Computed values

formula	space group	theory	result
tetragonal PtIrMn2	P4/mmm	DFT-r2SCAN	density ρ 14.58 g/cm3; cohesive energy per atom 5.40 eV/atom; density of states at the Fermi energy 0.725 per eV per atom
Sr2Mn2SbAs3	Imm2	r2SCAN+rVV10	density ρ 5.44 g/cm3; energy above the convex hull of competing phases -17 meV per atom; cohesive energy per atom 3.77 eV/atom
triclinic BeMgLi2H6	P-1	DFT-r2SCAN	density ρ 0.99 g/cm3; energy above the convex hull of competing phases 49 meV per atom; cohesive energy per atom 2.55 eV/atom
tetragonal Fe2La2N5	P4/mmm	DFT-r2SCAN	density ρ 6.85 g/cm3; cohesive energy per atom 5.18 eV/atom; density of states at the Fermi energy 0.43 per eV per atom